First-principles data

Formula & Functional & Specific interfacial energy [J/m²] \\
\hline
PdH in contact with c-BN(001) & r2SCAN & 2.92 \\
C49-TiSi2 in contact with CdZnTe2(001) & r2SCAN & 0.77 \\